{"compound": "the aqueous cleavage of the Si-N bond of Si(NH2)3-N(SiH3)2 (a cluster model of silicon nitride) by HCl", "system": "3 further explicit waters, etchant at 1 mol/L, its parts already together, direct path with no adduct", "method": "LC-ωPBE-D3(BJ)/SMD//B3LYP-D4", "remark": "this method missed its lab check; the change with temperature is unreliable; probably overstates the barrier, as another protonated group would leave first; ωB97M-V's Si-N barriers are far below those from measured etch rates", "log10(k_Eyring/s⁻¹) per bond at 80 °C with 1 mol/L pre-associated etchant": -11.8}
{"compound": "RuO4 on a Si(100)-(2×1) slab whose dimers each hold one OH and one H, with all OH on the same side of the row", "system": "coverage 0.85 per nm², reacted: split into RuO2 (on Si) and 2 × O (on Si), 2 Ru-O bonds opened", "method": "HSE06-D3//r2SCAN+rVV10", "remark": "not checked against measurements; other products may be lower", "E_ads for reactive adsorption from the gas phase (negative if exothermic) [eV]": -9.07}
{"compound": "gaseous AuMe(PH3)", "system": "name: methyl(phosphine)gold", "method": "ωB97M-V//ωB97X-D3(BJ)", "remark": "not checked against measurements", "vertical ionization energy [eV]": 8.64, "first adiabatic ionization energy [eV]": 8.33}
{"compound": "amorphous indium gallium zinc oxide with an atomic ratio of In:Ga:Zn = 1:1:4", "system": "O atom (bonded to 1 Ga and 3 Zn; 2.81 Å from the defect) at interstitial H (charge -1; as a hydroxyl; nearest metals Ga at 2.4 Å, Zn at 2.5 Å, Zn at 2.6 Å, Ga at 2.8 Å and Ga at 3.0 Å)", "method": "LAK on r2SCAN geometries", "remark": "such values missed their lab check; a learned potential made the glass; it may ionize in a larger cell; metals trap two of the electrons, and in HSE06 such forms are almost never as stable as charge +1", "¹⁷O quadrupolar coupling constant C_Q [MHz]": 2.22}